Computed values

Compound & Space group & System & Method & Remark & Result \\
\hline
amorphous SiO2 with 4.1 OH/nm² & - & reaction O-H* + Mo(C6H6)2 → O-Mo(C6H6)(C6H6·H)* at a full inhibitor layer of acetic acid (bound by AcOH + OH* → C2H3O2* + H2O; 3.4 per nm²), A = 1.45 nm², P = 10 Pa & transition-state theory on optB88-vdW//r²SCAN+rVV10 & not checked against measurements; a structure isn't fully relaxed; one patch of a glass that a learned potential made; the product can fall back, so it assumes a further step that takes 1 s; the slab has a lower form; with estimated vibrations & log10 of the net turnover frequency in s⁻¹ at 150 °C, neglecting competing reactions -25.7; log10 of the net turnover frequency in s⁻¹ at 250 °C, neglecting competing reactions -23.5; log10 of the net turnover frequency in s⁻¹ at 350 °C, neglecting competing reactions -22.0 \\
gas-phase unimolecular decomposition of the Co(CO)(NO) cation to the Co(CO) cation and neutral NO & - & - & ωB97M-V//ωB97X-D3(BJ) & not checked against measurements; unsure, as CCSD(T) disagrees; spin-contaminated & ΔE_diss(0 K) 1.31 eV \\
gas-phase reaction Si(NMe2)2(OH)2 → Si(NMe2)2(OH) + OH & - & - & CCSD(T)//PBE0-D3(BJ) & not checked against measurements & ΔH_diss(298 K) of the bond 563.1 kJ mol⁻¹ \\
tetragonal (P42/nmc) Hf0.5Zr0.5O2 with Zn on 6.25% of the cation sites and compensating vacancies on 3.12% of the O sites & - & stress-free, one quasi-random Hf15Zr15Zn2O62 cell & DFT (r2SCAN) & the same calculation in r2SCAN+rVV10 missed its lab check & energy relative to the polar orthorhombic Pca2_1 phase 9.7 meV per formula unit \\
ZnO (hexagonal, P63mc) with 2.78% Sb occupancy on the Zn site (1.2×10²¹ cm⁻³) & - & periodic doping, neutral charge state, lattice vectors held at pristine r2SCAN values, 3m symmetry at the dopant & DFT (r2SCAN) & the same calculation in HSE06 missed its lab check; another form is close in energy, and other methods may prefer it & optical effective mass change with SOC relative to the value without SOC (undoped host, rigid bands, equal electron count) 0.0 % \\
gas-phase reaction HfCp2H2 → HfCp2H + H & - & - & a collision-limit estimate on r²SCAN-D4//PBE0-D3(BJ) & not checked against measurements & log10(k∞,max/s⁻¹) at 200 °C -16.5; log10(k∞,max/s⁻¹) at 300 °C -10.7; log10(k∞,max/s⁻¹) at 400 °C -6.6 \\
monoclinic hafnium oxide & - & N replacing O, net charge -1, at the O lattice position having 4 Hf atoms 2.14 to 2.25 Å away & DFT (r2SCAN) & - & mean QTAIM charge q(Hf) of 2 atoms 2.1 Å from the centre of the defect 2.60 e; mean QTAIM charge q(Hf) of 2 atoms 2.2 Å from the centre of the defect 2.61 e; partial charge q from Bader analysis of one O atom 2.6 Å away from the defect center, the lower in signed value of 2 types there -1.35 e; partial charge q from Bader analysis of one O atom 2.6 Å away from the defect center, the higher in signed value of 2 types there -1.29 e; mean QTAIM charge q(O) of 2 atoms 2.7 Å from the centre of the defect -1.35 e; Bader effective charge of an individual O atom at a distance of 2.8 Å from the defect center -1.35 e \\
wurtzite GaN & P63mc & interstitial O, net spin 1 μB at charge -1 and 0 μB at charge -2, in a metastable form at charge -2 & DFT (r2SCAN) & one charge is never the lowest (negative U); such values missed their lab check & emission bandwidth at 0 K for hole capture by a center of charge -2 0.42 eV \\
the gas-phase dissociative ionization e⁻ + GeO(OH)2 → GeO(OH) + OH⁺ + 2 e⁻ & - & - & B2GP-PLYP-D3(BJ)//ωB97X-D3(BJ) & not checked against measurements & reaction threshold energy from thermochemistry at 0 K 17.03 eV \\
SrTiO3 (perovskite, 8 f.u. cell, 6 Hf in place of Ti) & - & disorder modeled by one quasirandom supercell at zero stress & DFT (LDA) & not checked against measurements & energy of formation from the perovskites, 0.25 SrTiO3 + 0.75 SrHfO3 57.7 meV per formula unit \\
Rh(CH2CHCH2)2(CH2CHCH)* → Rh(CH2CHCH2)2* + CH2CHCH* on Al/Rh-terminated RhAl(110) & - & - & optB88-vdW//rev-vdW-DF2 & this method puts whole depositions too far uphill & reaction energy with each species adsorbed separately -0.20 eV \\
reaction ScCp3(g) + 63/5 Al(CH3)2Cl(g) → Al3Sc(s) + 33/10 AlCp(g) + 63/10 Al(CH3)Cl2(g) + 3/2 H2(g) + 87/5 CH3(g) & - & - & ωB97M-V with measured sublimation enthalpies and rev-vdW-DF2's formation energy of the solid & this method missed its lab check & reaction enthalpy ΔH at T = 298 K 36.04 eV \\
N dangling bond (backed by three Ga) near the interface of SiO2 on the polar faces of Al0.25Ga0.75N & - & SiO2/Al0.25Ga0.75N interface 2, nitrogen-polar (000-1) orientation of the Al0.25Ga0.75N, 1.1 Å into the Al0.25Ga0.75N & TASK & one site in one model; shallow levels aren't counted & stable charge state at the VBM of Al0.25Ga0.75N 0.00 e; equilibrium charge state with EF at the conduction band edge of Al0.25Ga0.75N -1 e \\
amorphous indium gallium zinc oxide with an atomic ratio of In:Ga:Zn = 3:1:1 & - & O atom (bonded to 1 In and 2 Ga; 3.53 Å from the defect) at interstitial H (charge -1; as a hydroxyl; nearest metals Zn at 2.3 Å, Zn at 2.5 Å, In at 2.5 Å, In at 2.8 Å and Ga at 3.0 Å) & LAK on r²SCAN geometries & such values missed their lab check; a learned potential made the glass; metals trap two of the electrons, and in HSE06 such forms are almost never as stable as charge +1; includes a lasting rearrangement of the glass & ¹⁷O quadrupolar coupling constant C_Q 5.56 MHz \\
amorphous SiOCN with 11% H (modelled as Si40O40N18C10H14) & - & reaction Si-N + HCl → Si-Cl + H-N of one molecule with one Si-N bond, at one 1.75 Å bond picked for a low product, with the attacked Si bonded to 2 O and 2 N, and the leaving N to 3 Si at angles of 125° and 126° to the bond & PBE0-D3(BJ) on r²SCAN+rVV10 geometries & the same calculation in r2SCAN+rVV10 missed its lab check on reaction energies; the glass is a bond-switching model & net reaction energy E_rxn (reference: molecule in vacuum and empty glass matrix, negative values favorable) -1.12 eV \\
amorphous TiO2 with 4.1 OH/nm² & - & reaction O-H* + HfCl4 → O-HfCl3* + HCl at a full inhibitor layer of ethanol (bound by EtOH + OH* → C2H5O* + H2O; 4.1 per nm²), less one molecule per cell,, cell footprint 1.46 nm² & HSE06-D3(BJ)//r²SCAN+rVV10 & not checked against measurements; from a constrained structure, not a true saddle; one patch of a glass that a learned potential made; the products lie above the transition state & transition-state energy relative to the separated reactants -1.34 eV; ΔETS = ETS(with inhibitor) − ETS(without inhibitor), best site on each surface 0.33 eV \\
step in which adsorbed CH3C(C)CHC(CH)CH3 and adsorbed O react to give adsorbed CH3C(CH)CHC(C)CH2 and adsorbed OH on Ru(10-15) & - & - & r²SCAN+rVV10//rev-vdW-DF2 & the same calculation in rev-vdW-DF2 missed its lab check & activation energy relative to the separately adsorbed reactants 1.46 eV \\
4H-silicon carbide & P63mc, no. 186 & S replacing Si, Si(k) site, total magnetization 0 μ_B (q = +2) and 1 μ_B (q = +1) & DFT (r2SCAN) & the same atoms are lower as another defect & generalized coordinate change ΔQ, charge states +2/+1 1.96 amu^½ Å; largest atomic displacement between the +2 and +1 charge states 0.37 angstrom \\
NH3 on Mo(111) & - & 1.2 nm² of surface per periodic cell & rev-vdW-DF2 & - & work function at an adsorbate density of 7.5 nm⁻² 2.29 eV; average Bader charge per adsorbate at a coverage of 7.5 nm⁻² -0.12 e; work function at an adsorbate density of 9.2 nm⁻² 2.35 eV; average Bader charge per adsorbate at a coverage of 9.2 nm⁻² -0.12 e \\
gaseous MoF3(NH2)⁺ & - & doublet, cation of: amidotrifluoromolybdenum & ωB97X-D3(BJ) & - & zero-point vibrational energy 0.893 eV; harmonic frequency of the softest vibrational mode 104 1/cm; largest harmonic wavenumber 3559 1/cm \\
the reaction SiF2N(CH3)2* → N(CH3)2* + SiF2* on Ni-terminated δ-Ni2Si(100) (axes b < a < c) & - & - & rev-vdW-DF2 & not checked against measurements & reaction energy with each species adsorbed separately 0.60 eV \\
vacuum-separated ZrO2 (011) slab containing 8 cation planes and constructed from the non-centrosymmetric orthorhombic structure (space group Pca2_1) & - & polarization along c, 1 F⁻ adsorbed on the positive surface and 1 O replaced by F on the negative surface per 38 Å² cell & LDA on r²SCAN+rVV10 geometries & not checked against measurements & E_surf (mean of both faces, relative to the crystal and free HF and H2O at 0 K) 1.03 J/m^2; energy with respect to the bulk monoclinic (P21/c) phase and isolated HF and H2O molecules at 0 K 344.5 meV per cation; bulk energy difference ΔE, parent phase minus monoclinic (P21/c) phase 40.1 meV per cation; vacuum level of the positively polarized surface relative to the negatively polarized surface 1.81 eV \\
NbCl⁻ formation by electron attachment to gas-phase NbOCl with loss of a neutral oxygen atom & - & - & r²SCAN-D4//ωB97X-D3(BJ) & not checked against measurements; a ground state's spin is unsure & reaction threshold energy from thermochemistry at 0 K 6.38 eV \\
saddle point for the gas-phase SnCl4 + SiH4 → Sn(SiH3)Cl3 + HCl silylation reaction & - & singlet pathway & ωB97X-D3(BJ) & - & H···Cl separation in the nascent bond 1.66 angstrom; Mayer bond index for the forming H-Cl bond 0.34 \\